Calculated properties

compound  symmetry  system  functional  result  experiment
TaNb2S2Se4  P3m1  -  DFT (r2SCAN)  density of states within about 0.2 eV of the Fermi level 0.604 states/eV per atom  -
Mo$_{4}$AlC$_{2}$As  P-6m2  cell parameters taken from Nb$_{4}$AlC$_{2}$As  hybrid DFT (HSE06)  density of states within about 0.2 eV of the Fermi level 0.536 states/eV per atom  -
ε-Au$_{3}$In  -  -  WC+SOC  density of states within about 0.2 eV of the Fermi level 0.318 states/eV per atom  -
FeCo$_{4}$Ga$_{3}$ intermetallic  P4/mmm  -  PBEsol+SOC  density of states within about 0.2 eV of the Fermi level 0.529 states/eV per atom; largest spin moment on one atom 2.762 μB; largest orbital moment on one atom, in size 0.051 μB  -
CdNbNi$_{2}$ intermetallic  P4/mmm  -  vdW-DF-C09  density of states within about 0.2 eV of the Fermi level 0.700 states/eV per atom  -
La$_{2}$PtPdP$_{2}$ (lanthanum platinum palladium phosphide)  P-6m2  -  hybrid DFT (HSE06)  density of states within about 0.2 eV of the Fermi level 0.181 states/eV per atom; shear modulus (Hill average) 53.29 GPa; Young's modulus (Hill average) 138.8 GPa; elastic constant C11 217.9 GPa; elastic constant C12 96.59 GPa; elastic constant C13 72.12 GPa  -
BaHfBi$_{2}$ intermetallic  R-3m  +2% (0001) biaxial strain  r2SCAN+SOC  density of states within about 0.2 eV of the Fermi level 0.229 states/eV per atom; mean Fermi velocity 5.315 10⁵ m/s; energy relative to the unstrained cell 6.034 meV/atom; mean in-plane stress, positive in tension 1.396 GPa  -
Zr2CuP  Amm2  -  GAM  density of states within about 0.2 eV of the Fermi level 0.591 states/eV per atom; mean Fermi velocity 3.774 10⁵ m/s; Drude plasma energy (mean over directions) 3.783 eV; resistivity times mean free path, ρλ (mean over directions) 13.91 10⁻¹⁶ Ω m²  -
Al4NP2Bi  P-4m2  -  DFT (LDA)  density of states within about 0.2 eV of the Fermi level 0.130 states/eV per atom; shear modulus (Hill average) 33.93 GPa; Young's modulus (Hill average) 90.15 GPa; elastic constant C11 131.1 GPa; elastic constant C12 74.08 GPa; elastic constant C13 71.10 GPa  -
YNi2Ga  R-3m  -  TPSS  density of states within about 0.2 eV of the Fermi level 0.593 states/eV per atom; mean Fermi velocity 4.964 10⁵ m/s  -
ordered MnIn$_{0.5}$Ga$_{0.5}$  P4/mmm  -  DFT-PBEsol  density of states within about 0.2 eV of the Fermi level 0.467 states/eV per atom; mean Fermi velocity 4.136 10⁵ m/s; spin polarisation near the Fermi level -24.16 %; shear modulus (Hill average) 63.91 GPa; Young's modulus (Hill average) 164.3 GPa; elastic constant C11 253.1 GPa  -
ZrZnGa$_{2}$ intermetallic  P4/mmm  -  hybrid DFT (HSE06)  density of states within about 0.2 eV of the Fermi level 0.230 states/eV per atom; mean Fermi velocity 9.071 10⁵ m/s; shear modulus (Hill average) 73.36 GPa; Young's modulus (Hill average) 179.8 GPa; elastic constant C11 202.8 GPa; elastic constant C12 57.59 GPa  -
face-centered cubic gold  -  -  revTPSS  density of states within about 0.2 eV of the Fermi level 0.285 states/eV per atom; mean Fermi velocity 13.46 10⁵ m/s; Drude plasma energy (mean over directions) 8.857 eV; resistivity times mean free path, ρλ (mean over directions) 8.559 10⁻¹⁶ Ω m²  plasma energy = 8.89 eV (Drude fit to optical data)
Hf$_{2}$Nb$_{2}$In intermetallic  I4/mmm  -  optB86b-vdW  density of states within about 0.2 eV of the Fermi level 0.887 states/eV per atom  -
HfNbSn  I4/mmm  -  DFT (r2SCAN)  density of states within about 0.2 eV of the Fermi level 0.446 states/eV per atom  -
ordered Ta$_{0.5}$Nb$_{0.5}$W  Pm  -  DFT (r2SCAN)  density of states within about 0.2 eV of the Fermi level 0.729 states/eV per atom; mean Fermi velocity 5.693 10⁵ m/s; Drude plasma energy (mean over directions) 7.459 eV; resistivity times mean free path, ρλ (mean over directions) 6.793 10⁻¹⁶ Ω m²  -
diplatinum silicide  I4/mmm  -  WC  density of states within about 0.2 eV of the Fermi level 0.252 states/eV per atom; mean Fermi velocity 10.41 10⁵ m/s  -
W$_{2}$Ru$_{5}$Ir intermetallic  Amm2  -  SCAN  density of states within about 0.2 eV of the Fermi level 0.804 states/eV per atom  -
ordered Ba$_{0.75}$Ca$_{0.25}$  Fm-3m  -  DFT-PBEsol  density of states within about 0.2 eV of the Fermi level 1.637 states/eV per atom; Drude plasma energy (mean over directions) 2.359 eV; resistivity times mean free path, ρλ (mean over directions) 24.40 10⁻¹⁶ Ω m²  -
Ta3CuZn2  P4/mmm  -  SCAN  density of states within about 0.2 eV of the Fermi level 0.508 states/eV per atom  -
germanium diselenide  C222  -  rev-vdW-DF2  density of states within about 0.2 eV of the Fermi level 0.184 states/eV per atom; mean Fermi velocity 2.301 10⁵ m/s  -
Ga$_{4}$AlAs$_{2}$Bi$_{3}$  Imm2  cell parameters taken from Ga$_{4}$AlAs$_{2}$Sb$_{3}$  hybrid DFT (HSE06)  density of states within about 0.2 eV of the Fermi level 0.007 states/eV per atom  -
Ta$_{2}$NbMo$_{3}$ intermetallic  R-3m  cell parameters taken from Hf$_{2}$NbMo$_{3}$  hybrid DFT (HSE06)  density of states within about 0.2 eV of the Fermi level 0.480 states/eV per atom  -
SrPdCuZn intermetallic  R3m  -  BLYP  density of states within about 0.2 eV of the Fermi level 0.424 states/eV per atom; mean Fermi velocity 6.731 10⁵ m/s  -
Ta$_{2}$Nb$_{3}$CN$_{4}$  P3m1  cell parameters taken from Ta$_{2}$W$_{3}$CN$_{4}$  AM05  density of states within about 0.2 eV of the Fermi level 0.283 states/eV per atom  -
Nb$_{2}$VW intermetallic  Fm-3m  -  DFT (r2SCAN)  density of states within about 0.2 eV of the Fermi level 1.243 states/eV per atom; mean Fermi velocity 5.143 10⁵ m/s  -
Y$_{2}$Pt$_{2}$Sn intermetallic  Immm  -  WC  density of states within about 0.2 eV of the Fermi level 0.673 states/eV per atom  -
PdGeTe  Pmn21  -  DFT (LDA)  density of states within about 0.2 eV of the Fermi level 0.379 states/eV per atom  -
B2 ruthenium aluminide  Pm-3m  -4.5% strain along the [111] axis, no transverse cell relaxation  DFT-PBEsol  density of states within about 0.2 eV of the Fermi level 0.721 states/eV per atom; mean Fermi velocity 5.970 10⁵ m/s; Drude plasma energy (mean over directions) 8.178 eV; Drude plasma energy (in the basal plane) 8.121 eV; Drude plasma energy (along c) 8.292 eV; resistivity times mean free path, ρλ (mean over directions) 5.411 10⁻¹⁶ Ω m²  -
ZrNi$_{2}$Si$_{2}$ (zirconium nickel silicide)  I4/mmm  +1.5% strain along the [001] axis, no transverse cell relaxation  BLYP  density of states within about 0.2 eV of the Fermi level 0.621 states/eV per atom; energy relative to the unstrained cell 2.264 meV/atom; uniaxial stress, positive in tension 3.439 GPa  -
TaWNbRu intermetallic  F-43m  -  DFT-PBEsol  density of states within about 0.2 eV of the Fermi level 0.568 states/eV per atom; shear modulus (Hill average) 120.6 GPa; Young's modulus (Hill average) 314.2 GPa; elastic constant C11 464.7 GPa; elastic constant C12 164.9 GPa; elastic constant C44 104.3 GPa  -
InAl$_{2}$NSb$_{2}$  Cm  cell parameters taken from InGa$_{2}$NSb$_{2}$  revTPSS  density of states within about 0.2 eV of the Fermi level 0.167 states/eV per atom  -